Simulation summary

[PBEsol] body-centered cubic potassium: C44 = 2.91 GPa, Hill-averaged Poisson ratio = 0.344 [measured: C44 1.88 GPa (single crystal, 298 K, adiabatic), Poisson's ratio 0.35 (bcc)]
[r2SCAN] Sn₃Ge₃Si₆N₁₆ (space group P1, triclinic): unit-cell parameter a = 5.976 Å, b = 8.133 Å, cell parameter along the c axis = 8.145 Å, density ρ = 4.669 g/cm³, mean distance to the closest neighbouring atom = 1.768 Å, shortest Ge–neighbor distance in the first coordination shell = 1.809 Å
[PBE+D3(BJ)] HgGaSeTe (space group P-6m2): density ρ = 7.324 g/cm³, mean distance to the closest neighbouring atom = 2.641 Å, unit-cell parameter a = 3.693 Å, cell parameter along the c axis = 18.31 Å, avg. NN distance at the Hg site (4 neighbors) = 2.919 Å
[PET-OMat-S (machine-learned potential)] In₅PAs₄ (space group I4̄m2, tetragonal): heat of formation = -0.23 eV per atom